{"formula": "NbRhCu", "sg": "I4mm", "xc": "r2SCAN", "electrons per atom (filled shells, Nb 4d)": 4.2, "band centre from the Fermi level (filled shells, Nb 4d) [eV]": -2.97, "electrons per atom (filled shells, Rh 4d)": 8.3, "band centre from the Fermi level (filled shells, Rh 4d) [eV]": -3.12, "electrons per atom (filled shells, Cu 3d)": 9.6, "band centre from the Fermi level (filled shells, Cu 3d) [eV]": -3.46}
{"formula": "Cu4 Ge4 Hf1 Sc2", "sg": "Immm", "xc": "r2SCAN", "electrons per atom (filled shells, Sc 3d)": 2.0, "band centre from the Fermi level (filled shells, Sc 3d) [eV]": -2.51, "electrons per atom (filled shells, Hf 5d)": 3.1, "band centre from the Fermi level (filled shells, Hf 5d) [eV]": -2.82, "electrons per atom (filled shells, Cu 3d)": 9.7, "band centre from the Fermi level (filled shells, Cu 3d) [eV]": -3.90}